With r²SCAN, we obtain for the orthorhombic HoPt(101) surface in No. 62 a vacuum work function of 2.76 eV.
Calculations on the monoclinic FeCoGe2(102) surface in No. 4 with r²SCAN yield a vacuum work function of 4.42 eV.